Computed values

SevenNet-l3i5 (machine-learned potential) predicts that Zn<sub>4</sub>Ir<sub>3</sub> (space group R-3m) has a formation energy of -0.11 eV/atom. DFT-r2SCAN gives GaInS<sub>3</sub> (space group P6<sub>1</sub>) (under an applied pressure of 1.5 GPa) a mean electron effective mass of 0.25 m_e.